Computed values

amorphous In-Ga-O with In:Ga = 1:2, In atom (neighbours O at 2.05, 2.11, 2.13, 2.25 and 2.26 Å; nearest metal Ga at 3.01 Å; 5.11 Å from the defect) at an O vacancy with one H 3.7 Å away (charge 0; as H on metal; the missing O was bonded to 3 Ga; the metals nearest to the vacant site are Ga at 1.8 Å, Ga at 1.9 Å, In at 2.7 Å, Ga at 2.9 Å and Ga at 3.8 Å) by LAK on r²SCAN geometries (remark: not checked against measurements; a learned potential made the glass; the isotropic part lacks core polarization; this form is never the stable one in HSE06) → ¹¹⁵In isotropic hyperfine coupling constant 62.3 MHz, principal ¹¹⁵In hyperfine coupling constant of least magnitude 60.9 MHz, ¹¹⁵In HFCC (intermediate-magnitude principal component) 61.2 MHz, ¹¹⁵In A-tensor principal value (largest by absolute value) 64.8 MHz
amorphous In-Ga-Zn oxide (In:Ga:Zn = 2:1:1), In atom (neighbours O at 2.08, 2.14, 2.23, 2.26 and 2.27 Å; nearest metal In at 3.06 Å; 2.57 Å from the defect) at an O vacancy with one H 2.3 Å away (charge 0; as H on metal; the missing O was bonded to 4 In; the metals nearest to the vacant site are In at 1.9 Å, In at 2.3 Å, In at 2.6 Å, In at 2.8 Å and In at 3.5 Å) by HSE06 on r²SCAN geometries (remark: not checked against measurements; a learned potential made the glass; this method's Ga and In couplings were 30 to 70% too small in two measured radicals; the isotropic part lacks core polarization; this form is never the stable one in HSE06) → ¹¹⁵In isotropic hyperfine coupling constant 231 MHz, principal ¹¹⁵In hyperfine coupling constant of least magnitude 221 MHz, ¹¹⁵In HFCC (intermediate-magnitude principal component) 222 MHz, ¹¹⁵In A-tensor principal value (largest by absolute value) 251 MHz
amorphous In-Zn-O with In:Zn = 5:1, In atom (neighbours O at 2.04, 2.08, 2.08 and 2.18 Å; H at 2.43 Å; nearest metal In at 2.99 Å; 2.21 Å from the defect) at an O vacancy holding one H (charge 0; as H on metal; the missing O was bonded to 3 In; nearest metals In at 2.1 Å, In at 2.1 Å, In at 2.2 Å, In at 3.1 Å and Zn at 3.5 Å) by r²SCAN (remark: not checked against measurements; a learned potential made the glass; the structure isn't a minimum in HSE06; it may ionize in a larger cell; this method's Ga and In couplings were 30 to 70% too small in two measured radicals; the isotropic part lacks core polarization; this form is never the stable one in HSE06) → ¹¹⁵In isotropic hyperfine coupling constant 695 MHz, principal ¹¹⁵In hyperfine coupling constant of least magnitude 658 MHz, ¹¹⁵In HFCC (intermediate-magnitude principal component) 663 MHz, ¹¹⁵In A-tensor principal value (largest by absolute value) 764 MHz
InGaZnO4 in a low-density amorphous state at 4.75 g/cm³, In atom (neighbours O at 2.03, 2.08, 2.09 and 2.13 Å; nearest metal Zn at 3.26 Å; 5.42 Å from the defect) at an O vacancy holding one H (charge 0; as H on metal; the missing O was bonded to 2 In, 1 Ga and 1 Zn; nearest metals In at 1.9 Å, In at 2.5 Å, Zn at 2.6 Å, Ga at 2.9 Å and Zn at 3.4 Å) by LAK on r²SCAN geometries (remark: not checked against measurements; a learned potential made the glass; it may ionize in a larger cell; the isotropic part lacks core polarization; this form is never the stable one in HSE06) → ¹¹⁵In isotropic hyperfine coupling constant 134 MHz, principal ¹¹⁵In hyperfine coupling constant of least magnitude 133 MHz, ¹¹⁵In HFCC (intermediate-magnitude principal component) 134 MHz, ¹¹⁵In A-tensor principal value (largest by absolute value) 135 MHz
amorphous In-Ga-Zn oxide (In:Ga:Zn = 3:2:1), In atom (neighbours O at 2.08, 2.10, 2.15, 2.15 and 2.18 Å; nearest metal Ga at 3.05 Å; 4.96 Å from the defect) at an O vacancy holding one H (charge 0; as H on metal; the missing O was bonded to 1 In, 1 Ga and 2 Zn; nearest metals Zn at 1.9 Å, Ga at 1.9 Å, Zn at 2.4 Å, In at 2.4 Å and Ga at 2.6 Å) by r²SCAN (remark: not checked against measurements; a learned potential made the glass; this method's Ga and In couplings were 30 to 70% too small in two measured radicals; the isotropic part lacks core polarization; this form is never the stable one in HSE06) → ¹¹⁵In isotropic hyperfine coupling constant 26.6 MHz, principal ¹¹⁵In hyperfine coupling constant of least magnitude 24.6 MHz, ¹¹⁵In HFCC (intermediate-magnitude principal component) 25.3 MHz, ¹¹⁵In A-tensor principal value (largest by absolute value) 29.9 MHz
amorphous In-Ga-O with In:Ga = 3:1, In atom (neighbours O at 2.07, 2.10, 2.13, 2.22 and 2.23 Å; nearest metal Ga at 2.89 Å; 2.35 Å from the defect) at an O vacancy (charge +1; the missing O was bonded to 2 In and 1 Ga; nearest metals Ga at 1.7 Å, In at 2.3 Å, In at 2.4 Å, In at 3.1 Å and Ga at 3.5 Å) by r²SCAN (remark: not checked against measurements; a learned potential made the glass; this method's Ga and In couplings were 30 to 70% too small in two measured radicals; the isotropic part lacks core polarization; this form is never the stable one in HSE06) → ¹¹⁵In isotropic hyperfine coupling constant 111 MHz, principal ¹¹⁵In hyperfine coupling constant of least magnitude 98.0 MHz, ¹¹⁵In HFCC (intermediate-magnitude principal component) 100 MHz, ¹¹⁵In A-tensor principal value (largest by absolute value) 135 MHz
amorphous In-Zn-O with In:Zn = 1:2, In atom (neighbours O at 2.10, 2.16, 2.19, 2.20 and 2.23 Å; nearest metal Zn at 2.95 Å; 2.63 Å from the defect) at an O vacancy with one H 3.9 Å away (charge 0; as H on metal; the missing O was bonded to 1 In and 3 Zn; the metals nearest to the vacant site are In at 1.9 Å, Zn at 1.9 Å, In at 2.4 Å, In at 2.6 Å and Zn at 3.2 Å) by LAK on r²SCAN geometries (remark: not checked against measurements; a learned potential made the glass; it may ionize in a larger cell; the isotropic part lacks core polarization; this form is never the stable one in HSE06) → ¹¹⁵In isotropic hyperfine coupling constant 17.6 MHz, principal ¹¹⁵In hyperfine coupling constant of least magnitude 14.5 MHz, ¹¹⁵In HFCC (intermediate-magnitude principal component) 15.3 MHz, ¹¹⁵In A-tensor principal value (largest by absolute value) 22.8 MHz
non-crystalline In–Ga–Zn oxide with [In]:[Ga]:[Zn] = 4:1:1, In atom (neighbours O at 2.11, 2.12, 2.14, 2.19, 2.24 and 2.38 Å; nearest metal In at 3.13 Å; 4.39 Å from the defect) at an O vacancy with one H 2.0 Å away (charge 0; as H on metal; the missing O was bonded to 3 In and 1 Zn; the metals nearest to the vacant site are In at 1.9 Å, Ga at 1.9 Å, In at 2.5 Å, In at 3.0 Å and Zn at 3.0 Å) by r²SCAN (remark: not checked against measurements; a learned potential made the glass; the structure isn't a minimum in HSE06; it may ionize in a larger cell; this method's Ga and In couplings were 30 to 70% too small in two measured radicals; the isotropic part lacks core polarization; this form is never the stable one in HSE06) → ¹¹⁵In isotropic hyperfine coupling constant 37.8 MHz, principal ¹¹⁵In hyperfine coupling constant of least magnitude 37.1 MHz, ¹¹⁵In HFCC (intermediate-magnitude principal component) 37.4 MHz, ¹¹⁵In A-tensor principal value (largest by absolute value) 39.0 MHz
amorphous In-Ga oxide (In:Ga = 2:1), metal with the most spin at an O vacancy (charge +1) by r²SCAN (remark: not checked against measurements; a learned potential made the glass; this method's Ga and In couplings were 30 to 70% too small in two measured radicals; the isotropic part lacks core polarization; such forms are almost never the stable ones; most sites may ionize in a larger cell; some sites aren't minima in HSE06) → ¹¹⁵In isotropic hfc, average over 10 sites occupied by In 2413 MHz, minimum isotropic ¹¹⁵In hyperfine coupling constant among 10 sites where that atom is In 1479 MHz, maximum ¹¹⁵In a_iso across the 10 sites where that metal is indium 4152 MHz, 1σ of the ¹¹⁵In Fermi-contact hyperfine coupling across 10 sites where that is In 900 MHz, isotropic ¹¹⁵In hyperfine constant averaged over the 6 sites coordinated by 4 O 2532 MHz, isotropic ¹¹⁵In hyperfine constant averaged over the 3 sites coordinated by 5 O 2006 MHz
amorphous In-Ga-Zn oxide (In:Ga:Zn = 1:3:2), In atom (neighbours O at 2.07, 2.13, 2.16, 2.17 and 2.22 Å; nearest metal Ga at 2.97 Å; 5.39 Å from the defect) at an O vacancy with one H 3.9 Å away (charge 0; as H on metal; the missing O was bonded to 2 Ga and 1 Zn; the metals nearest to the vacant site are Zn at 1.4 Å, Ga at 1.9 Å, Ga at 2.3 Å, Zn at 3.1 Å and Zn at 3.7 Å) by LAK on r²SCAN geometries (remark: not checked against measurements; a learned potential made the glass; the isotropic part lacks core polarization; this form is never the stable one in HSE06) → ¹¹⁵In isotropic hyperfine coupling constant 34.4 MHz, principal ¹¹⁵In hyperfine coupling constant of least magnitude 31.9 MHz, ¹¹⁵In HFCC (intermediate-magnitude principal component) 32.1 MHz, ¹¹⁵In A-tensor principal value (largest by absolute value) 39.1 MHz
amorphous In-Ga-Zn oxide (In:Ga:Zn = 3:1:1), In atom (neighbours O at 2.05, 2.06, 2.11, 2.14 and 2.60 Å; nearest metal Ga at 3.09 Å; 2.29 Å from the defect) at an O vacancy with one H 2.9 Å away (charge 0; as H on metal; the missing O was bonded to 2 In, 1 Ga and 1 Zn; the metals nearest to the vacant site are Ga at 1.6 Å, In at 2.2 Å, In at 2.3 Å, Zn at 2.4 Å and Ga at 3.2 Å) by r²SCAN (remark: not checked against measurements; a learned potential made the glass; the structure isn't a minimum in HSE06; it may ionize in a larger cell; this method's Ga and In couplings were 30 to 70% too small in two measured radicals; the isotropic part lacks core polarization; this form is never the stable one in HSE06) → ¹¹⁵In isotropic hyperfine coupling constant 69.7 MHz, principal ¹¹⁵In hyperfine coupling constant of least magnitude 64.6 MHz, ¹¹⁵In HFCC (intermediate-magnitude principal component) 65.4 MHz, ¹¹⁵In A-tensor principal value (largest by absolute value) 79.2 MHz
non-crystalline In–Ga–Zn oxide with [In]:[Ga]:[Zn] = 1:3:6, In atom (neighbours O at 2.02, 2.13, 2.14, 2.23 and 2.29 Å; nearest metal Zn at 3.00 Å; 4.92 Å from the defect) at an O vacancy with one H 2.4 Å away (charge 0; as H on metal; the missing O was bonded to 1 Ga and 2 Zn; the metals nearest to the vacant site are Zn at 1.6 Å, Ga at 1.8 Å, Ga at 2.7 Å, Zn at 2.9 Å and Zn at 3.4 Å) by HSE06 on r²SCAN geometries (remark: not checked against measurements; a learned potential made the glass; this method's Ga and In couplings were 30 to 70% too small in two measured radicals; the isotropic part lacks core polarization; this form is never the stable one in HSE06) → ¹¹⁵In isotropic hyperfine coupling constant 64.8 MHz, principal ¹¹⁵In hyperfine coupling constant of least magnitude 62.3 MHz, ¹¹⁵In HFCC (intermediate-magnitude principal component) 62.6 MHz, ¹¹⁵In A-tensor principal value (largest by absolute value) 69.5 MHz
non-crystalline In–Ga–Zn oxide with [In]:[Ga]:[Zn] = 1:1:2, In atom (neighbours O at 2.09, 2.12, 2.14, 2.16 and 2.37 Å; nearest metal Ga at 3.08 Å; 4.77 Å from the defect) at an O vacancy with one H 4.7 Å away (charge 0; as H on metal; the missing O was bonded to 1 In and 2 Zn; the metals nearest to the vacant site are In at 1.6 Å, Zn at 2.2 Å, Zn at 2.4 Å, Zn at 3.1 Å and Ga at 3.4 Å) by LAK on r²SCAN geometries (remark: not checked against measurements; a learned potential made the glass; it may ionize in a larger cell; the isotropic part lacks core polarization; this form is never the stable one in HSE06) → ¹¹⁵In isotropic hyperfine coupling constant 265 MHz, principal ¹¹⁵In hyperfine coupling constant of least magnitude 259 MHz, ¹¹⁵In HFCC (intermediate-magnitude principal component) 260 MHz, ¹¹⁵In A-tensor principal value (largest by absolute value) 274 MHz
non-crystalline In–Ga–Zn oxide with [In]:[Ga]:[Zn] = 4:2:3, In atom (neighbours O at 2.07, 2.08, 2.08, 2.23 and 2.38 Å; nearest metal In at 2.97 Å; 6.09 Å from the defect) at an O vacancy holding one H (charge 0; as H on metal; the missing O was bonded to 2 In and 1 Zn; nearest metals Zn at 1.8 Å, In at 1.8 Å, In at 3.3 Å, Ga at 3.5 Å and In at 3.5 Å) by HSE06 on r²SCAN geometries (remark: not checked against measurements; a learned potential made the glass; it may ionize in a larger cell; this method's Ga and In couplings were 30 to 70% too small in two measured radicals; the isotropic part lacks core polarization; this form is never the stable one in HSE06) → ¹¹⁵In isotropic hyperfine coupling constant 70.1 MHz, principal ¹¹⁵In hyperfine coupling constant of least magnitude 67.5 MHz, ¹¹⁵In HFCC (intermediate-magnitude principal component) 68.7 MHz, ¹¹⁵In A-tensor principal value (largest by absolute value) 74.2 MHz